Simulation summary

* Al3ZnSc2 in P6_3/mmc, hexagonal: DFT (PBEsol) mean density of states in a window of roughly ±0.4 eV centred on E_F 0.697 states/eV per atom, Hill shear modulus 66.50 GPa, Hill-averaged Young's modulus 160.6 GPa, elastic stiffness c11 188.0 GPa, elastic stiffness c12 46.72 GPa, elastic stiffness c13 46.16 GPa
* Pt9Sc2Y in P4/mmm, tetragonal: r²SCAN+rVV10 mean density of states in a window of roughly ±0.4 eV centred on E_F 0.612 states/eV per atom
* ordered InTe0.375Se0.5S0.125 in P3m1, trigonal, Bi atom occupying a Se lattice site (BiSe) (site 3 of 4), 1 in every 12 substituted: DD-r²SCANH (remark: doubtful) theoretical maximum gap around the Fermi energy 0.552 eV, net magnetic moment of the simulation cell (spin only) 1 Bohr magnetons
* RuB, (11-20) slab, thickness ≈ 7 Å, Fe substituted for the outermost Ru: PBEsol+DMFT long-time d-shell moment in the paramagnet (maximum over sites) 1.426 Bohr magnetons, largest instantaneous d-shell moment m_inst 2.063 Bohr magnetons, mass enhancement m*/m 3.303